Crystal & Theory & Remark & log10(k$_f$/s⁻¹) at 200 °C, per site at unit coverages & log10(k$_f$/s⁻¹) at 300 °C, per site at unit coverages & log10(k$_f$/s⁻¹) at 400 °C, per site at unit coverages & log10 of the reverse rate constant in s⁻¹ at 300 °C, per site at unit coverages \\
\hline
elementary step NH$_3$* + F* → NH$_2$* + HF* on Al/Ni-terminated NiAl(110) & harmonic transition-state theory on optB88-vdW//rev-vdW-DF2 & the same calculation in rev-vdW-DF2 missed its lab check on barriers & -2.6 & -0.2 & 1.5 & 10.2 \\